ωB97M-V//ωB97X-D3(BJ) gives the gas-phase dissociation GaBr3(SMe2)⁻ (in loosely held pieces) → GaBr2(SMe2)⁻ + Br (remark: not checked against measurements) a fragmentation energy at 0 K of 2.20 eV.
ωB97M-V//ωB97X-D3(BJ) gives the gas-phase reaction WF₃Cl₃⁻ → WF₂Cl₃ + F⁻ (remark: not checked against measurements) a fragmentation energy at 0 K of 4.76 eV.
ωB97M-V//ωB97X-D3(BJ) gives the gas-phase dissociation EtCOOH⁺ → CH3CHC(O)OH⁺ + H (parent molecule: propionic acid) (remark: not checked against measurements) a fragmentation energy at 0 K of 2.12 eV.
ωB97M-V//ωB97X-D3(BJ) gives the gas-phase dissociation Ir(hfac)(cod)⁻ → Ir(cod) + hfac⁻ (cod: 1,5-cyclooctadiene, hfac: hexafluoroacetylacetonato) (remark: not checked against measurements) a fragmentation energy at 0 K of 3.19 eV.
ωB97M-V//ωB97X-D3(BJ) predicts that the gas-phase dissociation SiI(OMe)2⁺ → SiI(OMe) + OCH3⁺ (rearranged) (remark: not checked against measurements) has a fragmentation energy at 0 K of 3.47 eV.
ωB97M-V//ωB97X-D3(BJ) gives the gas-phase dissociation SiMe2Ph⁺ → SiMe2 + Ph⁺ (remark: not checked against measurements) a fragmentation energy at 0 K of 5.39 eV.
ωB97M-V//ωB97X-D3(BJ) predicts that the gas-phase dissociation La(iPrCp)⁺ (rearranged) → La⁺ + iPrCp (remark: not checked against measurements; an atom's spin-orbit lowering may be too small) has a fragmentation energy at 0 K of 4.97 eV.
ωB97M-V//ωB97X-D3(BJ) gives the gas-phase dissociation SnFI⁻ → SnI + F⁻ (remark: not checked against measurements) a fragmentation energy at 0 K of 3.17 eV.